First-principles data

CaF2 [Fm-3m], interstitial F next to interstitial F by HSE => pairing energy for Fermi level in the middle of the gap (> 0 is attractive) -0.21 eV, pairing energy for Fermi level at the conduction band minimum (> 0 is attractive) -0.21 eV, pairing energy for neutral pair from neutral constituents (> 0 is attractive) 0.15 eV
orthorhombic LaScO3, Mg_La center, growth conditions giving the lowest defect formation energy by r²SCAN with HSE06 band edges => E_f(q = +1, EF = E_VBM) 2.32 eV, E_f(q = 0, EF = E_VBM) 2.67 eV, E_f(q = -1, EF = E_VBM) 3.43 eV